Calculated properties

Compound	Symmetry	Method	Result
Sc4CoNi2Zn	R-3m	r2SCAN	Sc–Co nearest-neighbor distance 2.69 Å; Sc–Ni nearest-neighbor distance 2.70 Å; Sc–Zn nearest-neighbor distance 2.80 Å
KSbO3-type Bi3Ir3O11	-	r2SCAN	partial DOS of Bi 6s states at EF per eV and Bi atom 0.008; partial DOS of Bi 6p states at EF per eV and Bi atom 0.041; partial DOS of Ir 5d states at EF per eV and Ir atom 0.64; partial DOS of O 2p states at EF per eV and O atom 0.12
YRuZn	Imma	r2SCAN	small-sphere absorption in water over the 400–700 nm range 16 μm²/μm³; small-sphere absorption in water over the 700–1350 nm range 4.8 μm²/μm³
Ca4GeSb	P4/mmm	r2SCAN	imaginary dielectric function ε2 (interband only) at 3 eV 10; imaginary dielectric function ε2 (interband only) at 5 eV 8.0
Mn5GeBr12	C2/m	r2SCAN+U+rVV10	V/N 27.3 Å³ per atom
Ba3Cr2NbO9	P-3m1	r2SCAN+U	bulk elastic modulus 172 GPa
Rb5AgPoO2	P4/mmm	r2SCAN+rVV10	calculated direct band gap with SOC 1.33 eV
Rb2CaSn2Se4	C2/m	r2SCAN+rVV10	formation energy relative to the convex hull 17 meV atom⁻¹; cohesive energy 3.63 eV atom⁻¹; mass density 4.52 g/cm3; E_form (SOC) -1.223 eV atom⁻¹
Dy5Ge3B	P6_3/mcm	r2SCAN	V/N 22.6 Å³ per atom
Y2RhAgC	P4/mmm	r2SCAN	average Bader charge of Y 1.74 e; average Bader charge of Rh -0.69 e; average Bader charge of Ag -1.29 e; average Bader charge of C -1.49 e
NiAs-type beryllium selenide	-	r2SCAN shifted to the HSE06 gap	calculated offset of the absorption onset above the band gap 2.61 eV; optical absorption edge at 10 μm⁻¹ (direct transitions only) 3.72 eV; α_direct at λ = 589 nm 0.00 per μm; ideal solar cell efficiency η (thickness L = 0.5 μm, direct absorption) 0.1 %
SrCoSbO5	C2/c	r2SCAN+U	electron effective mass for density of states calculations 8.2 m₀; conduction band effective density of states Nc at 300 K 5.9e+20 per cm³; gap to the next-higher conduction band in the same spin channel 0.00 eV; mh 2.7 m₀; m*_DOS,h 3.0 m₀; valence band effective density of states Nv at 300 K 1.3e+20 per cm³
Na2NiS2	Cmc2_1	r2SCAN	effective mass of holes in the a direction 1.7 m₀; effective hole mass parallel to b 5.4 m₀; mh* (∥ c) 5.6 m₀
ZrRh6Zn5	Cmmm	r2SCAN	intensity reflection coefficient at 450 nm 50 %; intensity reflection coefficient at 550 nm 51 %; intensity reflection coefficient at 633 nm 51 %; intensity reflection coefficient at 650 nm 52 %
Zr5Ti	P-62m	r2SCAN	formation energy per atom 0.04 eV atom⁻¹
Y3Cu2Ga	P-3m1	r2SCAN	density of states at the Fermi level 0.54 per eV per atom